Calculated properties

HISS run on a Ge dangling bond (backed by three Ge) with added H near the interface of nitrided GeO2 on Ge(001), 0.9 Å into the Ge from interface 2 (remark: one site in one model; shallow levels aren't counted; a lower structure may be missing) finished: equilibrium charge state for any Fermi level position in the Ge gap = 0.00 e
TASK run on O-vacancy defect near the interface between Al₂O₃ and Ge(001), 3.4 Å into the amorphous Al2O3 from interface 2, the lower (001) face of Ge against Al2O3, at a site bonded to 3 Al (remark: one site in one model; shallow levels aren't counted; a nearby site is lower; a lower state of another sort isn't counted; includes a wider rearrangement of the stack; a lower structure may be missing) finished: equilibrium charge state for any Fermi level position in the Ge gap = 2 e
HSE run on a Ge dangling bond (backed by two Ge and one O) with added F near the interface of HfO2 on Ge(001), 0.3 Å into the Ge from interface 2, the lower (001) face of Ge against HfO2 (remark: one site in one model; shallow levels aren't counted; a lower structure may be missing) finished: equilibrium charge state for any Fermi level position in the Ge gap = 0.00 e
HSE run on triply Ge-backbonded Ge dangling-bond defect with additional H close to where SiO₂ meets the (001) face of germanium, 0.7 Å into the Ge from interface 1 (remark: one site in one model; shallow levels aren't counted; a lower structure may be missing) finished: equilibrium charge state for any Fermi level position in the Ge gap = 0.00 e